Computed values

formula, system, theory, remark, result
gas-phase reaction TaEtCl4 → TaEtCl3 + Cl, -, CCSD(T)//PBE0-D3(BJ), -, bond dissociation enthalpy at 298 K 372.6 kJ/mol
the gas-phase reaction Ag(hfac)(py) → Ag(hfac) + pyridine, "hfac: hexafluoroacetylacetonato, py: pyridine", PBE0-D3(BJ), not checked against measurements, bond dissociation enthalpy at 298 K 118.3 kJ/mol; reaction entropy at 298 K and 1 bar 160 J/(mol K)
gas-phase reaction AgMe → Ag + Me, -, PBE0-D3(BJ), -, bond dissociation enthalpy at 298 K 173.8 kJ/mol; reaction entropy at 298 K and 1 bar 114 J/(mol K)
the gas-phase reaction InH2(NMe2) → InH2 + NMe2, -, ωB97M-V//PBE0-D3(BJ), not checked against measurements, bond dissociation enthalpy at 298 K 266.3 kJ/mol; Gibbs energy of reaction at 298 K and 1 bar 214 kJ/mol; Gibbs energy of reaction at 500 K and 1 bar 180 kJ/mol; Gibbs energy of reaction at 700 K and 1 bar 146 kJ/mol
gas-phase reaction MgCp2(OH2) → MgCp2 + H2O, -, ωB97M-V//PBE0-D3(BJ), not checked against measurements, bond dissociation enthalpy at 298 K 24.5 kJ/mol; Gibbs energy of reaction at 298 K and 1 bar -7 kJ/mol; Gibbs energy of reaction at 500 K and 1 bar -30 kJ/mol; Gibbs energy of reaction at 700 K and 1 bar -51 kJ/mol
gas-phase reaction ZnMe(OSiH3) → Zn(OSiH3) + Me, -, CCSD(T)//PBE0-D3(BJ), the same calculation in ωB97M-V missed its lab check, bond dissociation enthalpy at 298 K 330.2 kJ/mol
gas-phase reaction Hf(OSiMe3)4 → Hf(OSiMe3)3 + OSiMe3, -, r2SCAN-D4//PBE0-D3(BJ), not checked against measurements, bond dissociation enthalpy at 298 K 558.8 kJ/mol
the gas-phase reaction PbEt4 → PbEt3 + Et, -, r2SCAN-D4//PBE0-D3(BJ), -, bond dissociation enthalpy at 298 K 181.3 kJ/mol
gas-phase reaction Cu(nacnac)2 → Cu(nacnac) + nacnac, "nacnac: N,N'-dimethyl-2,4-pentanediiminato", r2SCAN-D4//PBE0-D3(BJ), not checked against measurements, bond dissociation enthalpy at 298 K 270.9 kJ/mol
the gas-phase reaction W(NtBu)2Cl2 → W(NtBu)2Cl + Cl, -, r2SCAN-D4//PBE0-D3(BJ), -, bond dissociation enthalpy at 298 K 449.5 kJ/mol
gas-phase reaction Ge(dmp)2 → Ge(dmp) + dmp, dmp: 3-dimethylaminopropyl, ωB97M(2)//PBE0-D3(BJ), not checked against measurements, bond dissociation enthalpy at 298 K 286.4 kJ/mol
the gas-phase reaction Cr(CO)6 → Cr(CO)5 + CO, -, r2SCAN-D4//PBE0-D3(BJ), this method missed its lab check, bond dissociation enthalpy at 298 K 187.8 kJ/mol
gas-phase reaction NbO(OH)3 → NbO(OH)2 + OH, -, PBE0-D3(BJ), not checked against measurements, bond dissociation enthalpy at 298 K 489.1 kJ/mol; reaction entropy at 298 K and 1 bar 171 J/(mol K)
gas-phase reaction PH2(hmds) → PH2 + hmds, hmds: bis(trimethylsilyl)amido, r2SCAN-D4//PBE0-D3(BJ), not checked against measurements, bond dissociation enthalpy at 298 K 302.7 kJ/mol
the gas-phase reaction Co(MeCp)(C4H6) → Co(MeCp) + butadiene, C4H6: butadiene, PBE0-D3(BJ), not checked against measurements, bond dissociation enthalpy at 298 K 240.5 kJ/mol; reaction entropy at 298 K and 1 bar 211 J/(mol K)
gas-phase reaction HfEt3 → HfEt2 + Et, -, ωB97M-V//PBE0-D3(BJ), not checked against measurements, bond dissociation enthalpy at 298 K 269.9 kJ/mol; Gibbs energy of reaction at 298 K and 1 bar 218 kJ/mol; Gibbs energy of reaction at 500 K and 1 bar 180 kJ/mol; Gibbs energy of reaction at 700 K and 1 bar 143 kJ/mol
gas-phase reaction AlEt2 → AlEt + Et, -, CCSD(T)//PBE0-D3(BJ), not checked against measurements, bond dissociation enthalpy at 298 K 159.7 kJ/mol
gas-phase reaction VF → V + F, -, ωB97M-V//PBE0-D3(BJ), a ground state's spin is unsure, bond dissociation enthalpy at 298 K 541.1 kJ/mol; Gibbs energy of reaction at 298 K and 1 bar 512 kJ/mol; Gibbs energy of reaction at 500 K and 1 bar 491 kJ/mol; Gibbs energy of reaction at 700 K and 1 bar 470 kJ/mol
gas-phase reaction TiCp(NMe2)3 → TiCp(NMe2)2 + NMe2, -, CCSD(T)//PBE0-D3(BJ), not checked against measurements, bond dissociation enthalpy at 298 K 296.8 kJ/mol
gas-phase reaction AlCl2 → AlCl + Cl, -, CCSD(T)//PBE0-D3(BJ), not checked against measurements, bond dissociation enthalpy at 298 K 285.0 kJ/mol
gas-phase reaction Al(NMe2)2(OH) → Al(NMe2)(OH) + NMe2, -, r2SCAN-D4//PBE0-D3(BJ), not checked against measurements, bond dissociation enthalpy at 298 K 345.2 kJ/mol
gas-phase reaction InMe2(nBu) → InMe2 + nBu, -, CCSD(T)//PBE0-D3(BJ), not checked against measurements, bond dissociation enthalpy at 298 K 253.3 kJ/mol
gas-phase reaction InH3(SMe2) → InH3 + Me2S, -, r2SCAN-D4//PBE0-D3(BJ), this method missed its lab check, bond dissociation enthalpy at 298 K 70.3 kJ/mol
gas-phase reaction BMe(OH)2 → BMe(OH) + OH, -, CCSD(T)//PBE0-D3(BJ), not checked against measurements, bond dissociation enthalpy at 298 K 614.8 kJ/mol